crystal, symmetry, case, functional, remark, result
tetragonal Ni₂Al, I4/mcm, at a pressure of 8 GPa, PBEsol, -, mean density of states in a window of roughly ±0.2 eV centred on E_F 0.593 states/eV per atom
orthorhombic RbTaO₃ (rubidium tantalate), Cmmm, -, B3LYP, -, "calculated direct gap E_g,dir 4.556 eV"
tetragonal TiW, I4/mmm, -, HISS, -, cell volume per atom 16 Å3/atom
C15 TaV₂, Fd3̄m, "biaxially strained by +1.6% in the (111) plane, cell otherwise fixed", r2SCAN, -, average nearest-neighbor distance 2.667 Å; minimum first-shell coordination distance d_min of Ta 2.954 Å; longest Ta bond length in the first coordination shell 3.117 Å
hexagonal CaAg₂Ga₃, P6/mmm, -, LDA, -, cell volume per atom 18 Å3/atom
L12 Pt₃In, -, -, r2SCAN, without LO-TO splitting, highest phonon wavenumber at q = 0 (without LO–TO splitting) 182 1/cm
V2AlC MAX phase, P63/mmc, +3% uniaxial strain along [1-100], SCAN+rVV10, -, cell volume per atom 12 Å3/atom
tetragonal ordered LiIn₀.₅Ga₀.₅Te₂, I4̄, -, LDA, -, cell volume per atom 30 Å3/atom